Simulation summary

## zincblende gallium monophosphide (#216)
DD-r2SCANH with spin-orbit coupling results
theoretical band gap Eg: 2.33 eV
measured: band gap = 2.24 eV (300 K)

## In2GaP3 (Imm2), start: r²SCAN
GW (G₀W₀@r2SCAN) results
theoretical band gap Eg: 1.66 eV

## wurtzite zinc monoxide, start: r²SCAN
GW (G₀W₀@r2SCAN) results
theoretical band gap Eg: 2.92 eV
measured: band gap = 3.3 eV (298 K)

## wurtzite zinc monoselenide
DD-RSH-CAM with spin-orbit coupling results
theoretical band gap Eg: 2.97 eV
measured: band gap = 2.8 eV (wurtzite, 300 K, direct)